Simulation summary

Q: What does PET-OMAD-S (machine-learned potential) give for Nb$_{3}$S (space group Pm$\bar{3}$n, #223)?
A: The E$_{form}$ is -0.2 eV atom⁻¹.

Task: estimate the HSE06 result for Hf$_{2}$Ti$_{2}$In$_{2}$AlGa (space group Pmm2, #25) (superlattice with a 1 + 1 repeat).
Answer: E$_{form}$ -0.3 eV atom⁻¹